Ti2CuSbO6 (space group P31m) / r2SCAN / E_form: -2.4 eV per atom
AuRu3Sc (space group P21/c) / r2SCAN / mean atomic volume: 16 Å3/atom
Ag3K3P2(0001) (space group R-3m) / r²SCAN+rVV10 / surface energy γ: 0.4 J/m2
AgSbTe2 (space group P-3m1) / r²SCAN+rVV10 / computed energy gap: 0.2 eV; vs measured: AgSbTe2 (rocksalt, Fm-3m): band gap 0.01 eV
Sc2ZrNi3Si3 (space group P-6m2) / r2SCAN (remark: the magnetic order is undecided) / max. atomic moment: 0.15 μB / magnetisation μ_0M: 0.03 T / magnitude of the spin polarisation P at the Fermi energy: 12 % / E(lowest non-FM order) − E(FM): 0.0 meV per magnetic atom
Y2Se3 (yttrium(III) selenide) (space group Immm) / r²SCAN+rVV10 / mass density: 4.77 g/cm^3 / cohesive energy E_c: 5.54 eV per atom; vs measured: Y2Se3 (Fddd): density 5.13 g/cm³
TaAg4Sb3O12(11-20) (space group R3m) / r2SCAN / surface energy γ: 1.2 J/m2
Zn6Fe10S21 (space group Cm) / r2SCAN / mass density: 3.69 g/cm^3 / E_hull (compound itself excluded from the hull): 130 meV atom⁻¹ / cohesive energy E_c: 3.73 eV per atom / N(E_F): 0.27 per eV per atom